DFT results

The (11-20) surface of rhombohedral SrNi2Ge (R-3m) (slab thickness = 6.1 Å) was studied in HSE, where its density of states within about 0.2 eV of the Fermi level equals 0.487 states/eV per atom.